chalcopyrite copper indium telluride, (110) facet by r2SCAN+rVV10 → ionization potential 4.83 eV
RbTaI2Br4 in Ama2 by r2SCAN+rVV10 → mean atomic volume 38.5 Å3/atom
Na2MgI2Br2 in Cmmm by hybrid DFT (HSE06) → computed minimum direct band gap 4.76 eV, computed SOC-corrected band gap 4.55 eV
inverse perovskite Sr$_3$GeO in Pnma, (001) facet by DFT (r2SCAN) (remark: perhaps lowered by a distortion) → γ$_{surf}$ 0.64 J/m^2
Mn$_3$Al in I4/mmm, (001) facet by DFT (r2SCAN) → γ$_{surf}$ 1.91 J/m^2
Sr$_8$CuIn$_{14}$PSe$_{16}$S$_{16}$ in Pm by HSEsol → magnetic moment per atom 0.00 Bohr magnetons per atom
W$_8$TcSi in P4/nmm, element: Si by DFT (r2SCAN) → surface energy of the most stable facet and termination 2.16 J/m^2, work function ϕ of the energetically favoured termination of the easiest-to-form crystal face 4.89 eV, top-view Si coverage of the most stable facet 39 %
ReIrGa$_5$Si in C2/m, (021) facet by DFT (r2SCAN) → γ$_{surf}$ 0.96 J/m^2
CaY4AgSiBi in Fmmm by DFT (PBEsol) → G-modulus 34 GPa, Young modulus 87 GPa
Ti$_7$Al$_4$Bi$_2$ in P2$_1$/m by DFT (r2SCAN) → computed E$_g$ 0.00 eV
CuTi$_{35}$N$_{36}$ in P4/mmm by DFT (r2SCAN) → magnetic moment per atom 0.00 Bohr magnetons per atom
Ni$_2$VPb in I4/mmm by DFT (r2SCAN) → compression modulus 86 GPa